Computed values

Task: estimate the HSE06-D3(BJ)//r2SCAN+rVV10 result for the reaction [C6H5N]H* + HfCl4 → [C6H5N]HfCl3* + HCl at a full inhibitor layer of aniline (bound by aniline → C6H6N* + H*; 1.4 per nm²) on dried non-crystalline SiO₂ featuring exposed, strained Si sites and free OH groups at an areal density of 1.4 nm⁻² (1.45 nm² surface unit cell) (remark: not checked against measurements; from a constrained structure, not a true saddle; one patch of a glass that a learned potential made; the slab has a lower form).
Answer: transition-state level, with the zero of energy at the separated reactants 0.31 eV and surface reaction barrier starting from the adsorbed state 1.63 eV

Task: estimate the r2SCAN+rVV10 result for the reaction HfCl4 → HfCl3* + Cl* at a full inhibitor layer of dichlorodimethylsilane (bound by SiMe2Cl2 → SiC2H6* + 2 Cl*; 2.0 per nm²) on clean W(110) surface (1.48 nm² surface unit cell) (remark: not checked against measurements; from a constrained structure, not a true saddle; the inhibitors move aside, over an unknown barrier).
Answer: transition-state level, with the zero of energy at the separated reactants -0.90 eV, surface reaction barrier starting from the adsorbed state 0.25 eV and shift of the transition-state energy by the inhibitor, inhibited less uninhibited surface, each at its best site 2.12 eV

Q: What does optB88-vdW//r2SCAN+rVV10 give for the reaction [C4H10O3Si]H* + MoCl5 → [C4H10O3Si]MoCl4* + HCl at a full inhibitor layer of butyltrihydroxysilane (bound by Si(nBu)(OH)3 + OH* → SiC4H11O3* + H2O; 3.6 per nm²), less one molecule per cell, on amorphous Al₂O₃ surface with an OH density of 7.2 nm⁻² (1.11 nm² surface unit cell) (remark: not checked against measurements; one patch of a glass that a learned potential made; the reference layer relaxed to a lower form; the slab has a lower form)?
A: The transition-state level, with the zero of energy at the separated reactants is -0.52 eV, the surface reaction barrier starting from the adsorbed state is 0.89 eV and the energy of the separated products relative to the separated reactants is -0.89 eV.

Task: estimate the r2SCAN+rVV10 result for the reaction [C5H7O2]* + HfCp2Me2 → Me* + [C5H7O2]Hf(C5H5)2Me (HfCp2Me2 = bis(cyclopentadienyl)dimethylhafnium) at a full inhibitor layer of acetylacetone (enol) (bound by Hacac + NH2* → C5H7O2* + NH3; 3.4 per nm²), less one molecule per cell, on a-Si₃N₄ surface bearing 4.3 NH₂ groups and 4.3 NH groups per nm² (1.16 nm² surface unit cell) (remark: not checked against measurements; from a constrained structure, not a true saddle; its edge-sharing tetrahedra may be unusually reactive; one patch of a glass that a learned potential made; the slab has a lower form).
Answer: transition-state level, with the zero of energy at the separated reactants 3.65 eV and surface reaction barrier starting from the adsorbed state 4.46 eV

Q: What does optB88-vdW//r2SCAN+rVV10 give for the reaction MoCl5 → MoCl4* + Cl* at a full inhibitor layer of bis(dimethylamino)dimethylsilane (bound by SiMe2(NMe2)2 + H* → SiC4H12N* + C2H7N; 2.3 per nm²) on hydroxylated monoclinic ZrO2(-111), with 4.5 bridging OH per nm² (1.33 nm² cell) (remark: not checked against measurements; from a constrained structure, not a true saddle; the reference layer relaxed to a lower form)?
A: The transition-state level, with the zero of energy at the separated reactants is 3.31 eV, the surface reaction barrier starting from the adsorbed state is 3.88 eV and the shift of the transition-state energy by the inhibitor, inhibited less uninhibited surface, each at its best site is 6.04 eV.

Q: What does r2SCAN+rVV10 give for the reaction O-H* + Ru(tmm)(CO)3 → O-Ru(CO)3(tmm·H)* (Ru(tmm)(CO)3 = tricarbonyl(trimethylenemethane)ruthenium) at a full inhibitor layer of aniline (bound by aniline + OH* → C6H6N* + H2O; 2.7 per nm²), less one molecule per cell, on amorphous TiO2 with 4.1 OH per nm² (1.46 nm² cell) (remark: not checked against measurements; an unconfirmed saddle; one patch of a glass that a learned potential made)?
A: The transition-state level, with the zero of energy at the separated reactants is 0.35 eV, the surface reaction barrier starting from the adsorbed state is 1.12 eV and the shift of the transition-state energy by the inhibitor, inhibited less uninhibited surface, each at its best site is 0.06 eV.

Task: estimate the rev-vdW-DF2//r2SCAN+rVV10 result for the reaction RuCpEt(CO)2 → Ru(C5H5)Et(CO)* + CO* (RuCpEt(CO)2 = dicarbonyl(cyclopentadienyl)(ethyl)ruthenium) at a full inhibitor layer of aniline (bound by aniline → C6H6N* + ½ H2; 1.9 per nm²) on bare Ru(0001) (1.57 nm² cell) (remark: not checked against measurements; the inhibitors move aside, over an unknown barrier).
Answer: transition-state level, with the zero of energy at the separated reactants -1.44 eV, surface reaction barrier starting from the adsorbed state 0.05 eV, shift of the transition-state energy by the inhibitor, inhibited less uninhibited surface, each at its best site 1.21 eV and ΔE, separated reactants → adsorbed products -1.70 eV

Task: estimate the optB88-vdW//r2SCAN+rVV10 result for the reaction [C5H4N]* + Ru(EtCp)2 → EtCp* + [C5H4N]Ru(EtCp)* (Ru(EtCp)2 = bis(ethylcyclopentadienyl)ruthenium) at a full inhibitor layer of pyridine (bound by pyridine → C5H4N* + ½ H2; 4.5 per nm²) on clean TiN (100) facet (1.78 nm² surface unit cell) (remark: not checked against measurements; from a constrained structure, not a true saddle).
Answer: transition-state level, with the zero of energy at the separated reactants 7.61 eV and surface reaction barrier starting from the adsorbed state 8.47 eV

Task: estimate the r2SCAN+rVV10 result for the reaction [C6H6N]* + HfCl4 → Cl* + [C6H6N]HfCl3 at a full inhibitor layer of aniline (bound by aniline + OH* → C6H6N* + H2O; 4.2 per nm²) on amorphous HfO2 with 6.7 OH per nm² (1.19 nm² cell) (remark: not checked against measurements; from a constrained structure, not a true saddle; one patch of a glass that a learned potential made).
Answer: transition-state level, with the zero of energy at the separated reactants 0.57 eV and surface reaction barrier starting from the adsorbed state 1.18 eV

Q: What does r2SCAN on r2SCAN+rVV10 geometries give for the reaction Si-O + HF → Si-F + H-O of one molecule with one Si-O bond in amorphous Si₄₄O₆₆ (SiOₓ, x = 1.5) (at a typical Si–O–Si linkage of 124°, breaking bond 1.64 Å, target Si bonded to 4 O, leaving O to 2 Si) (remark: barely checked against measurements; the glass is a bond-switching model; probably about 0.2 eV too low, to judge by coupled cluster on molecules; the highest of 2 saddles)?
A: The energy of the activated complex relative to the free gas and the bare glass is 1.19 eV and the E_TS − E(lowest state of the molecule beside the bond) is 1.58 eV.

Task: estimate the rev-vdW-DF2//r2SCAN+rVV10 result for the reaction MoOCl4 → MoOCl3* + Cl* at a full inhibitor layer of pyridine (bound by pyridine → C5H4N* + ½ H2; 4.6 per nm²) on bare Mo(110) (1.54 nm² cell) (remark: not checked against measurements; a higher saddle may lie on the way; the top may be a constrained point on the way into the layer).
Answer: transition-state level, with the zero of energy at the separated reactants -0.32 eV

Q: What does optB88-vdW//r2SCAN+rVV10 give for the reaction [C2H5O]* + RuCp2 → C5H5* + [C2H5O]Ru(C5H5) (RuCp2 = bis(cyclopentadienyl)ruthenium) at a full inhibitor layer of ethanol (bound by EtOH → C2H5O* + ½ H2; 4.7 per nm²) on clean Cu(111) surface (1.48 nm² surface unit cell) (remark: not checked against measurements; a lower path may exist; an inhibitor lifts off the surface, over an unknown barrier; from a constrained structure, not a true saddle; the true top may be higher)?
A: The transition-state level, with the zero of energy at the separated reactants is 2.15 eV and the surface reaction barrier starting from the adsorbed state is 2.86 eV.